CuS2Se2V2 (space group F-43m) / r2SCAN / Fermi-level density of states 0.21 per eV per atom
FeRh4Zn2Sn (space group P4/mmm), 119Sn Mössbauer spectrum / r2SCAN / δ(Sn) relative to CaSnO3 or SnO2 1.27 mm/s / ΔEQ(Sn) -0.05 mm/s / zz component of the Sn electric-field-gradient tensor in its principal axis system 0.54 ×10²¹ V/m² / asymmetry parameter of the electric field gradient at Sn 0.00